Simulation summary

Within r²SCAN, PdSi3P2 (P1) is found to have an E_above_hull of 7 meV per atom, an E_coh of 4.43 eV/atom and a crystallographic density Dx of 4.07 g cm⁻³.